Calculated properties

## Si, B_Si-Feᵢ complex, charge 0, spin 3/2, about C3v symmetry, nucleus: Fe with 1 B at 2.26 Å and 9 Si at 2.40 to 2.81 Å, part of the defect and with the most spin
PBEsol on HSE06 geometries results
remark: transition-metal guests' couplings missed their lab check; the orbital term is left out, and may be large
isotropic ⁵⁷Fe hyperfine coupling constant A_iso: -11.6 MHz
b(⁵⁷Fe) in A∥ = a + 2b: 1.85 MHz

## GaN, Fe_Ga-Hᵢ complex, charge 0, spin 2, about Cs symmetry, nucleus: Fe with 1 H at 1.87 Å and 3 N at 1.93 to 1.94 Å, part of the defect and with the most spin
PBEsol on HSE06 geometries results
remark: transition-metal guests' couplings missed their lab check; the orbital term is left out, and may be large
isotropic ⁵⁷Fe hyperfine coupling constant A_iso: -13.8 MHz
b(⁵⁷Fe) in A∥ = a + 2b: -3.99 MHz